Q: What does WC give for hcp Ru (P63/mmc)?
A: The density of states within about 0.2 eV of the Fermi level is 0.800 states/eV per atom and the mean Fermi velocity is 6.539 10⁵ m/s.

Task: estimate the DFT (PBEsol) result for Mo2CoAl (F-43m).
Answer: mean Fermi velocity 2.085 10⁵ m/s

Q: What does DFT (PBE) give for HfSiC2 (Pmm2)?
A: The density of states within about 0.2 eV of the Fermi level is 0.368 states/eV per atom and the mean Fermi velocity is 5.937 10⁵ m/s.

Q: What does r2SCAN meta-GGA give for CdZnSnO4 (Imma) (remark: doubtful: it includes the strain energy of another functional's geometry)?
A: The formation energy is -1.51 eV per atom.

Q: What does r2SCAN meta-GGA give for potassium hexafluoronickelate(IV) (K2NiF6) (Fm-3m)?
A: The mean electron effective mass is 3.00 electron masses.

Task: estimate the PBEsol+U result for Mn2Ta2O7 (Fd-3m) (remark: not the ground state).
Answer: net magnetic moment 0.91 μB per atom

Q: What does PET-MAD-S 1.6 (machine-learned potential) give for YScAlN3 (P3m1)?
A: The bulk modulus is 189 GPa.

Task: estimate the WC result for W3Mo2 (Fmmm) (under biaxial strain of -2% in the (001) plane).
Answer: density of states within about 0.2 eV of the Fermi level 0.536 states/eV per atom